First-principles data

CsScO2(0001) surface (P63/mmc, no. 194) by r2SCAN => ionization potential 1.89 eV
ZnInSnN3 (Pnnm), (100) surface by r2SCAN => ionization potential 5.47 eV
LiGaO2 (lithium gallate) (Fd-3m, no. 227), (100) surface by r2SCAN => ionization potential 6.00 eV
Mn2Ti2F15(101) surface (P21, no. 4) by r²SCAN+U+rVV10 => ionization potential 9.48 eV
Al3SbP2(116) surface (P-4m2, no. 115) by r²SCAN+rVV10 => ionization potential 5.44 eV
DyIn3O6(111) surface (Pcca, no. 54) by r2SCAN (remark: 4f levels left out) => ionization potential 6.16 eV
La2W2O9(110) surface (P21/c, no. 14) by r2SCAN => ionization potential 6.33 eV
LaCu3S3(011) surface (Pnma, no. 62) by r²SCAN+rVV10 => ionization potential 4.81 eV
Cu(NO3)2 (copper(II) nitrate) (Pmn21, no. 31), (010) surface by r²SCAN+U+rVV10 => ionization potential 7.85 eV
Ge2SeS2(100) surface (P21/c, no. 14) by r2SCAN => ionization potential 6.07 eV
double perovskite Ca2CoTaO6(11-3) surface, no spin by r2SCAN => ionization potential 5.49 eV
ordered MgTe0.5Se0.5(102) surface (I-42d, no. 122) by r²SCAN+rVV10 => ionization potential 6.13 eV